trigonal B₂AlAsSb₂ (P3m1, trigonal), (112̄0) surface, 7.6-Å-thick slab
functional: r2SCAN meta-GGA
remark: doubtful: it includes the strain energy of another functional's geometry
surface energy per unit area: 0.96 J/m²